1. amorphous In-Ga-Zn-O (In:Ga:Zn = 2:1:3), O atom (bonded to 2 Ga and 1 Zn at 1.84 to 2.00 Å), undefected host, quenched structure no. 6: r2SCAN (remark: such values missed their lab check; a learned potential made the glass) quadrupole coupling C_Q of ¹⁷O 4.02 MHz, field-gradient asymmetry η 0.85
2. amorphous In-Zn oxide (In:Zn = 5:1), O atom (bonded to 4 In; 2.80 Å from the defect) at an O vacancy holding one H (charge +1; as H on metal; the missing O was bonded to 2 In and 1 Zn; nearest metals Zn at 1.9 Å, In at 2.2 Å, In at 2.5 Å, Zn at 3.2 Å and In at 3.2 Å): LAK on r2SCAN geometries (remark: such values missed their lab check; a learned potential made the glass) quadrupole coupling C_Q of ¹⁷O 2.19 MHz
3. a-In-Ga-O (cation ratio In:Ga = 1:1), O atom (bonded to 1 In and 2 Ga at 1.90 to 2.30 Å), undefected host, quenched structure no. 8: r2SCAN (remark: such values missed their lab check; a learned potential made the glass) quadrupole coupling C_Q of ¹⁷O 5.17 MHz, field-gradient asymmetry η 0.49
4. amorphous In-Ga-Zn-O (In:Ga:Zn = 3:2:1), O atom (bonded to 2 In, 1 Ga and 1 Zn; to 1 In, 1 Ga and 1 Zn without the defect; 3.93 Å from the defect) at an O vacancy with one H 2.3 Å away (charge -1; as H on metal; the missing O was bonded to 2 In and 2 Ga; the metals nearest to the vacant site are In at 1.8 Å, Ga at 2.2 Å, In at 2.4 Å, Ga at 2.4 Å and In at 2.8 Å): r2SCAN (remark: such values missed their lab check; a learned potential made the glass; metals trap two of the electrons, and in HSE06 such forms are almost never as stable as charge +1) quadrupole coupling C_Q of ¹⁷O -2.45 MHz, field-gradient asymmetry η 0.59
5. a-Ga-Zn-O (cation ratio Ga:Zn = 2:1), O atom (bonded to 3 Ga; 2.94 Å from the defect) at interstitial H (charge -1; as a hydroxyl; nearest metals Ga at 2.4 Å, Ga at 2.6 Å, Ga at 2.9 Å, Zn at 3.0 Å and Ga at 3.1 Å): r2SCAN (remark: such values missed their lab check; a learned potential made the glass; metals trap two of the electrons) quadrupole coupling C_Q of ¹⁷O 5.68 MHz, field-gradient asymmetry η 0.43
6. amorphous In-Ga-Zn-O (In:Ga:Zn = 2:1:2), O atom (bonded to 3 In and 1 Zn; 3.06 Å from the defect) at an O vacancy holding one H (charge +1; as H on metal; the missing O was bonded to 2 In and 1 Zn; nearest metals In at 2.0 Å, Zn at 2.1 Å, In at 2.1 Å, Zn at 2.9 Å and Ga at 3.6 Å): HSE06 on r2SCAN geometries (remark: such values missed their lab check; a learned potential made the glass) quadrupole coupling C_Q of ¹⁷O -1.34 MHz
7. amorphous InGaZnO4 (cooled at 3 K/ps), O atom (bonded to 1 In, 2 Ga and 1 Zn; to 2 Ga and 1 Zn without the defect; 3.83 Å from the defect) at an O vacancy with one H 2.1 Å away (charge -1; as H on metal; the missing O was bonded to 2 In, 1 Ga and 1 Zn; the metals nearest to the vacant site are In at 1.3 Å, In at 2.1 Å, Ga at 2.3 Å, Zn at 2.7 Å and Ga at 3.4 Å): r2SCAN (remark: such values missed their lab check; a learned potential made the glass; metals trap two of the electrons, and in HSE06 such forms are almost never as stable as charge +1) quadrupole coupling C_Q of ¹⁷O -3.97 MHz, field-gradient asymmetry η 0.67
8. amorphous In-Ga-Zn-O (In:Ga:Zn = 2:3:1), O atom (bonded to 2 In, 1 Ga and 1 Zn; 3.07 Å from the defect) at interstitial H (charge -1; as H on metal; nearest metals In at 1.8 Å, Zn at 1.9 Å, Ga at 2.3 Å, In at 2.6 Å and In at 3.5 Å): r2SCAN (remark: such values missed their lab check; a learned potential made the glass; usually not the lowest form at this charge; includes a lasting rearrangement of the glass) quadrupole coupling C_Q of ¹⁷O 2.96 MHz, field-gradient asymmetry η 0.78
9. a-In-Ga-O (cation ratio In:Ga = 1:5), O atom (bonded to 1 In and 2 Ga; 3.87 Å from the defect) at an O vacancy (charge 0; the missing O was bonded to 3 Ga; nearest metals Ga at 1.4 Å, Ga at 1.6 Å, Ga at 2.8 Å, Ga at 3.2 Å and Ga at 3.4 Å): HSE06 on r2SCAN geometries (remark: such values missed their lab check; a learned potential made the glass; the sign means little, as η is near 1) quadrupole coupling C_Q of ¹⁷O 4.28 MHz
10. amorphous In-Ga oxide (In:Ga = 1:2), O atom (bonded to 1 In and 2 Ga; to 2 In and 2 Ga without the defect; 2.13 Å from the defect) at an O vacancy holding one H (charge +1; as H on metal; the missing O was bonded to 1 In and 2 Ga; nearest metals Ga at 1.9 Å, In at 2.2 Å, Ga at 2.3 Å, Ga at 3.1 Å and Ga at 3.7 Å): r2SCAN (remark: such values missed their lab check; a learned potential made the glass) quadrupole coupling C_Q of ¹⁷O 6.46 MHz, field-gradient asymmetry η 0.36
11. amorphous In-Ga-Zn-O (In:Ga:Zn = 3:1:1), O atom (bonded to 3 In and 1 Zn; 3.24 Å from the defect) at interstitial H (charge -1; as a hydroxyl; nearest metals Zn at 2.5 Å, Ga at 2.7 Å, In at 2.7 Å, Zn at 2.7 Å and In at 2.9 Å): HSE06 on r2SCAN geometries (remark: such values missed their lab check; a learned potential made the glass; it may ionize in a larger cell; metals trap two of the electrons, and in HSE06 such forms are almost never as stable as charge +1) quadrupole coupling C_Q of ¹⁷O -3.68 MHz
12. a-In-Zn-O (cation ratio In:Zn = 2:1), O atom (bonded to 4 In; 3.21 Å from the defect) at an O vacancy with one H 3.8 Å away (charge -1; as H on metal; the missing O was bonded to 3 In and 1 Zn; the metals nearest to the vacant site are Zn at 1.8 Å, In at 1.8 Å, In at 2.2 Å, Zn at 2.9 Å and In at 3.2 Å): LAK on r2SCAN geometries (remark: such values missed their lab check; a learned potential made the glass; it may ionize in a larger cell; metals trap two of the electrons, and in HSE06 such forms are almost never as stable as charge +1) quadrupole coupling C_Q of ¹⁷O -2.09 MHz